First-principles data

Compound  Space group  Functional  Shear modulus μ [GPa]  Modulus of elasticity [GPa]
Mn2Co3Ga  P-3m1, #164  r²SCAN  104  259
BaCd2As2  I4/mmm, #139  r²SCAN+rVV10  21  55
SrCaRh4  P-3m1  r²SCAN  52  137
Li23Nb8O32  Cm, #8  r²SCAN  52  132
Fe2NiRhSbAs7  P1, #1  r²SCAN  86  209
Pt2SbTe  P-6m2, #187  r²SCAN  22  62
Ni3Cu2Ga5  P4/mmm, #123  r²SCAN  40  110
Ti5C3O2  C2/m  r²SCAN  165  403
NiCuSb2  P-3m1, #164  r²SCAN  43  114
Zn3BN3  P63/mmc, #194  r²SCAN  42  115
FrAc2SbTe2  P63/mmc, #194  r²SCAN+D4  17  44
NbNi8  I4/mmm, #139  GGA-PBEsol  93  246
NaLaSe2  C2/m, #12  r²SCAN+rVV10  24  60
La4Y8Ni8Cu4Si20SeS3  Fmm2, #42  r²SCAN  63  158
RbNi15N3  Cmmm  r²SCAN  32  83
Ni3P-type Ta3Ge  -  r²SCAN  78  208
AgO2  Pa-3, #205  r²SCAN  52  143
PtIr2O6  P42/mnm  r²SCAN  85  232
Y2CdF8  P21/c, #14  r²SCAN  32  82
Hf2Ta2Cu2Ge2Si4SeS  P4mm  r²SCAN  89  221
CsTa14W2Si16N40  Amm2, #38  r²SCAN  47  119
Nb4MoSi3  I4/mcm, #140  r²SCAN  117  296
Ta2WC3  Immm, #71  r²SCAN  213  532
RbKCuVSe4  P2/c, #13  r²SCAN+rVV10  15  36